With r²SCAN+rVV10, we obtain for the (010) ZrNb2CN2 surface (Immm) (9.0 Å thick film) (remark: doubtful: it includes the strain energy of another functional's geometry) a specific surface energy of 1.77 J m⁻². With RPBE, we obtain for the (010) surface of HfWO4 (Cmmm) (10.5 Å film) a specific surface energy of 0.71 J m⁻². With DFT (PBEsol), we obtain for the (100) surface plane of niobium diphosphide (NbP2) (C2/m) (15.4 Å thick film) a specific surface energy of 2.45 J m⁻². Calculations on the (010) Ga5AsSb4 surface (Cm) (4.3 Å thick film) with DFT-LDA (remark: doubtful: it includes the strain energy of another functional's geometry) yield a specific surface energy of 0.58 J m⁻². With DFT (r2SCAN), we obtain for the (110) HfZrNbN3 surface (I4mm) (8.9 Å thick film) (remark: doubtful: it includes the strain energy of another functional's geometry) a specific surface energy of 1.37 J m⁻². Calculations on the (10-10) wurtzite indium monoarsenide surface (3.8 Å thick film) with RPBE (remark: doubtful: it includes the strain energy of another functional's geometry) yield a specific surface energy of 0.24 J m⁻². Experiment gives InAs (F-43m) a surface energy of 0.43 J/m² (single crystal, (110) face, indentation). With PET-OMAD-S (machine-learned potential), we obtain for the (11-20) SnPbGe2 surface (R3m) (4.5 Å thick film) a specific surface energy of 0.60 J m⁻². With PET-OMat-S (machine-learned potential), we obtain for the (100) pyrite palladium diselenide surface (6.2 Å thick film) a specific surface energy of 0.19 J m⁻². Calculations on the (010) surface of NiGe (Pmmn) (5.0 Å film) with DFT (PBEsol) (remark: doubtful: it includes the strain energy of another functional's geometry) yield a specific surface energy of 1.44 J m⁻². Calculations on the (100) surface of CaNi2Ge2 (I4/mmm) (8.1 Å film) with PET-OMat-S (machine-learned potential) yield a specific surface energy of 1.07 J m⁻². With DFT (PBEsol), we obtain for the (001) Ta2NbGe4Si2 surface (C222) (20.0 Å thick film) a specific surface energy of 2.06 J m⁻². With DFT-LDA, we obtain for the (10-10) surface plane of zirconium(III) nitride (ZrN) (P63/mmc) (8.2 Å thick film) (remark: doubtful: it includes the strain energy of another functional's geometry) a specific surface energy of 2.59 J m⁻². With DFT (PBEsol), we obtain for the (11-20) surface of O2-LiCoO2 (P63mc) (5.6 Å film) a specific surface energy of 2.17 J m⁻². With SevenNet-l3i5 (machine-learned potential), we obtain for the (100) surface of ZrTiO4 (Pmn21) (3.9 Å film) a specific surface energy of 0.38 J m⁻². Calculations on the (110) surface of CdZnSb4 (F222) (9.2 Å film) with PET-OMat-S (machine-learned potential) yield a specific surface energy of 0.35 J m⁻². Calculations on the (100) surface plane of iron diboride (FeB2) (Pnma) (11.9 Å thick film) with WC (remark: doubtful: it includes the strain energy of another functional's geometry) yield a specific surface energy of 3.30 J m⁻². Calculations on the (001) rocksalt magnesium selenide surface (Fm-3m) (8.2 Å thick film) with PW91 (remark: doubtful: it includes the strain energy of another functional's geometry) yield a specific surface energy of 0.38 J m⁻². With DFT (r2SCAN), we obtain for the (100) surface of monoclinic CoGe (C2/m) (5.7 Å film) (remark: doubtful: it includes the strain energy of another functional's geometry) a specific surface energy of 1.87 J m⁻². Calculations on the (110) surface plane of calcium boride (CaB6) (Pm-3m) (5.9 Å thick film) with PET-OMat-S+D3(BJ) (machine-learned potential) yield a specific surface energy of 3.11 J m⁻². With PET-MAD-S 1.6 (machine-learned potential), we obtain for the (100) LaRu2Si2 surface (I4/mmm) (4.2 Å thick film) a specific surface energy of 2.04 J m⁻². Calculations on the (010) YSc2N3 surface (Immm) (4.6 Å thick film) with MACE-MPA-0+D3(BJ) (machine-learned potential) yield a specific surface energy of 1.41 J m⁻². Calculations on the (010) SrSnS3 surface (Pnma) (3.9 Å thick film) with DFT-LDA (remark: doubtful: it includes the strain energy of another functional's geometry) yield a specific surface energy of 0.48 J m⁻². With PW91, we obtain for the (11-20) CdHgZnSe3 surface (P3m1) (4.2 Å thick film) (remark: doubtful: it includes the strain energy of another functional's geometry) a specific surface energy of 0.15 J m⁻². Calculations on the (001) surface of HfZrO4 (P21/c) (5.3 Å film) with DFT-LDA yield a specific surface energy of 1.58 J m⁻². With CHGNet 0.3.0 (machine-learned potential), we obtain for the (10-10) surface of PdTe2 (P-3m1) (10.6 Å film) a specific surface energy of 0.17 J m⁻². Calculations on the (100) Zr2N surface (P42/mnm) (5.4 Å thick film) with DFT (r2SCAN) yield a specific surface energy of 2.40 J m⁻². Calculations on the (100) GeSiO4 surface (Pmn21) (4.2 Å thick film) with rigid-ion Morse (force field) yield a specific surface energy of 2.67 J m⁻². Calculations on the (110) surface of chalcopyrite AgGaS2 (I-42d) (14.0 Å film) with SevenNet-l3i5 (machine-learned potential) yield a specific surface energy of 0.35 J m⁻². With DFT (PBEsol), we obtain for the (010) surface plane of lead zirconate titanate 50/50 (Pb2ZrTiO6) (Amm2) (4.0 Å thick film) a specific surface energy of 1.10 J m⁻². With SevenNet-l3i5 (machine-learned potential), we obtain for the (001) Ruddlesden-Popper barium orthoplumbate surface (13.3 Å thick film) a specific surface energy of 0.50 J m⁻². With DFT (r2SCAN), we obtain for the (001) surface plane of hafnium(IV) oxide (HfO2) (Pbca) (15.1 Å thick film) a specific surface energy of 1.97 J m⁻². Calculations on the (11-20) CdPb surface (R-3m) (6.8 Å thick film) with DFT (PBEsol) yield a specific surface energy of 0.38 J m⁻².